Simulation summary

interstitial H near the interface of HfSiO4 on Si(001), 0.1 Å into the amorphous HfSiO4 from interface 2, the lower (001) face of Si against HfSiO4, bonded to 2 Si at charge +1, bonded to 1 Si at charge -1 | HSE06 (remark: one site in one model; a metastable level; this method missed its lab check; includes rebonding) | vertical charge transition level above the Si VBM (charge 0 → +1) -0.08 eV | lattice relaxation energy following the vertical 0 → +1 transition 0.86 eV | ΔQ between the relaxed geometries of charge states +1 and 0 4.5 amu^½ Å
cubic InAl3P4 (space group P-43m), B atom occupying a P lattice site, ordered alloy, at the chemical-potential limit that minimizes the defect formation energy, μ_B = -0.25 eV and μ_P = -0.76 eV referenced to the elements | r²SCAN with HSE06 band edges (remark: the defect may not keep this charge in a larger cell; not checked against measurements) | defect formation energy ΔH_D,q (q = +3, E_F = E_V) 3.98 eV
TaI5 adsorbed on Si-terminated TaSi2(10-12) precovered with 6.5 CH3 per nm², 1.53 nm² cell | optB88-vdW//rev-vdW-DF2 (remark: the same calculation in rev-vdW-DF2 missed its lab check on clean surfaces; the surface itself rearranges; an adsorbed state may be short-lived) | adsorption energy E_ads (negative = bound) -1.17 eV
bare, unpassivated (001) surface of the C54 polymorph of TiSi2, surface Ti atom (bonded to 8 Si, and to F of the adsorbate; level with the adsorbate-free surface's top heavy atom) beside intact adsorbed CF3, coverage 0.64 × 10¹⁴ cm⁻² | PBEsol ΔSCF on r²SCAN+rVV10 geometries (remark: its lab check passed, but had no case like this; the thin slab distorts; the surface is metastable, as it has a lower form) | Ti 2p3/2 BE shift from the substrate signal 0.55 eV
borophosphosilicate glass with three B and two P to 14 Si (modelled as Si28B6P4O75), reaction B-O + H2S → B-SH + H-O of one molecule with one B-O bond, at one 1.37 Å bond picked for a low transition state, with the attacked B bonded to 3 O, and the leaving O to 1 B and 1 Si at an angle of 118° to the bond | transition-state theory on r²SCAN+rVV10 (remark: not checked against measurements; the glass is a bond-switching model; the attacked bond doesn't fully break; a higher saddle may lie on the way; no tunnelling or back reaction) | base-10 logarithm of the ZPE-inclusive rate prefactor in s⁻¹ at 900 °C 11.7
Zn-doped Ge (Fd-3m, 6.8×10²⁰ cm⁻³, 1.56 at.% substitutional Zn), periodic arrangement of neutral dopant atoms, undoped bulk r2SCAN cell dimensions, without spin-orbit coupling, E_CBM evaluated at L | TASK on r²SCAN geometries (remark: not checked against measurements) | energy of the Γ valley above the CBM (undoped) -0.077 eV | dopant-induced change in the offset of the zone-center conduction valley from the band edge 0.033 eV | conduction valley offset ΔE_Δ from the band edge at k/k_X = 0.81 in the undoped crystal 0.439 eV | Δ(E_valley − E_c), doped minus undoped, for the CB valley at 0.81 of Γ→X -0.019 eV
cubic Y2O3, Hf atom occupying an Y lattice site, net charge 0, electron spin 1/2, host Y site with 6 bonds to O averaging 2.28 Å, symmetry close to C1 | HSE06 | N↑ − N↓ summed over all Hf atoms 0.01 electrons | N↑ − N↓ summed over all O atoms 0.39 electrons | N↑ − N↓ summed over all Y atoms 0.60 electrons
hydroxylated α-cristobalite SiO2(101) (single silanols, 4.9 OH/nm²), C atom (in C5H7CuO2; bonded to H and 2 C) of the adsorbed product of the step O-H* + Cu(acac)2 → O-Cu(acac)* + Hacac, coverage 0.61 × 10¹⁴ cm⁻² | HSE06 ΔSCF on r²SCAN+rVV10 geometries (remark: its lab check passed, but had no case like this; the product may have lower forms) | E_B(C 1s) (adsorbate-free surface E_vac = 0, calibrated to one experimental line) 290.25 eV
bare Ta(110), reaction NMe2* → MeN=CH2* + H* (ligand's decomposition on a metal; following HNMe2 → NMe2* + H), 1.23 nm² cell | r²SCAN+rVV10 (remark: other bonds change too; the saddle may be that of another motion; the starting surface has a lower form) | ΔE‡_rev 3.00 eV
Pd atom at the Mo/Ta coincidence interface with Mo(110) ∥ bcc Ta(110), 1 solute per 0.63 nm², 9:8 surface unit cell match, twist angle 19.5°, Ta strain 1.1% and 1.1% | RPBE (remark: not checked against measurements; an idealized interface, with no sites tried inside the Ta; an atom of the conductor has entered the other material) | segregation energy at the most stable site, relative to a substitutional site in bulk Mo (negative = favorable segregation) -1.04 eV
amorphous In-Ga-Zn oxide (In:Ga:Zn = 2:1:2), In atom (neighbours O at 1.99, 2.02, 2.15 and 2.18 Å; nearest metal Zn at 3.09 Å; 1.69 Å from the defect) at an O vacancy (charge +2; the missing O was bonded to 2 In and 1 Zn; nearest metals In at 1.7 Å, In at 2.4 Å, Zn at 2.8 Å, Ga at 3.1 Å and Zn at 3.5 Å) | r2SCAN (remark: not checked against measurements; a learned potential made the glass; without the cell's charged background, about 0.2 eV higher per unit of positive charge; with the core hole its sign may differ) | In 1s binding energy shift in the initial-state approximation, relative to the In mean in the pristine film 0.49 eV | initial-state chemical shift of the In 1s XPS binding energy from the same atom's defect-free value 0.55 eV
short-circuited TiN(111)/Hf0.5Zr0.5O2(001)/TiN(111) capacitor with a polar Pca2_1 film and N-terminated electrodes, 8 cation planes thick, ordered alloy, rock-salt TiN strained to fit the film, abrupt single-domain model, polarization counted from cubic fluorite, with 1/2 O added and 1/2 H added for each outermost cation at its top interface, polarized away from the top interface | LDA on r²SCAN+rVV10 geometries (remark: not checked against measurements; an electrode reconstructed) | through-thickness electric field in the film (positive along P, negative against it) 5.8 MV/cm
a free-standing (101) film of 6 cation layers cut from tetragonal (P42/nmc) Hf0.5Zr0.5O2, indexed on a 3.6 × 3.6 × 5.2 Å cell, Hf and Zr in alternate planes, bare, doped with 2 Ga for Hf and 1 O vacancy per 45 Å² cell, dopants in the outermost cation layer | one-shot HSE06 on r²SCAN+rVV10 orbitals and geometries (remark: the same calculation in r2SCAN+rVV10 missed its lab check; the doped film is only metastable; the doped film is only metastable with the dopants in the middle) | Ga segregation energy from the middle of the slab, negative values favourable -0.701 eV per Ga
Cu substituting for Co at the coincidence interface of Si-terminated CoSi2(111) with N-terminated wurtzite AlN(000-1), substituting for Co 2.0 Å from the interface plane, one solute atom per 1.10 nm², matched at 9:13 surface cells, rotated by 13.9°, AlN strained by 0.7% and 0.7% | r2SCAN (remark: not checked against measurements; an idealized interface, with no sites tried inside the AlN) | ΔE_seg from a substitutional site in bulk CoSi2 (negative = attractive) 0.08 eV
a-InGaZnO (In:Ga:Zn = 1:2:1), O atom (neighbours Zn at 1.99 Å (which has 4 O), Zn at 2.02 Å (5 O), In at 2.09 Å (5 O), In at 2.11 Å (6 O); 2.61 Å from the defect) at an O vacancy holding one H (charge +1; as H on metal; the missing O was bonded to 1 In and 2 Ga; nearest metals Ga at 1.6 Å, Ga at 2.8 Å, In at 2.8 Å, In at 2.9 Å and Zn at 3.2 Å) | HSE06 on r²SCAN geometries (remark: such values missed their lab check; a learned potential made the glass) | ¹⁷O C_Q 2.77 MHz | asymmetry η_Q of the quadrupole coupling tensor 0.23
solute W at the coherent Ir(111)/Ru(0001) heterointerface, substitutional Ir site, distance to interface 1.1 Å, area per solute atom 0.77 nm², surface unit cell ratio 1:1, rotation angle 0°, Ru strain 0.5% and 0.5% | r2SCAN (remark: not checked against measurements; an idealized interface, with no sites tried inside the Ru) | solute segregation energy, referenced to a substitutional site in bulk Ir (negative values favour segregation) 0.43 eV